At the r²SCAN+U level, BaSr<sub>3</sub>Co<sub>4</sub>O<sub>12</sub> [P1] shows a 45 component of the elastic stiffness tensor in Voigt notation of 0.1 GPa, a 46 component of the elastic stiffness tensor in Voigt notation of -1.0 GPa and a 56 component of the elastic stiffness tensor in Voigt notation of 0.6 GPa.
According to r²SCAN, Ta<sub>2</sub>O<sub>5</sub> [Pbam] has a 11 component of the elastic stiffness tensor in Voigt notation of 48.0 GPa, a 12 component of the elastic stiffness tensor in Voigt notation of 45.0 GPa, a 13 component of the elastic stiffness tensor in Voigt notation of -38.8 GPa, a 22 component of the elastic stiffness tensor in Voigt notation of 61.0 GPa, a 23 component of the elastic stiffness tensor in Voigt notation of -31.5 GPa and a 33 component of the elastic stiffness tensor in Voigt notation of 157 GPa.
According to r²SCAN, Ti<sub>2</sub>Ni<sub>2</sub>Ir<sub>2</sub>GaAl [P-4m2] has a 11 component of the elastic stiffness tensor in Voigt notation of 270 GPa, a 12 component of the elastic stiffness tensor in Voigt notation of 176 GPa, a 13 component of the elastic stiffness tensor in Voigt notation of 186 GPa, a 33 component of the elastic stiffness tensor in Voigt notation of 291 GPa, a 44 component of the elastic stiffness tensor in Voigt notation of 106 GPa and a 66 component of the elastic stiffness tensor in Voigt notation of 146 GPa.
At the r²SCAN level, Sr<sub>3</sub>IrGa<sub>3</sub> [C2/m] shows a 44 component of the elastic stiffness tensor in Voigt notation of 29.2 GPa, a 55 component of the elastic stiffness tensor in Voigt notation of 25.8 GPa, a 66 component of the elastic stiffness tensor in Voigt notation of 17.4 GPa, a 15 component of the elastic stiffness tensor in Voigt notation of 0.4 GPa, a 25 component of the elastic stiffness tensor in Voigt notation of 6.3 GPa and a 35 component of the elastic stiffness tensor in Voigt notation of -0.1 GPa.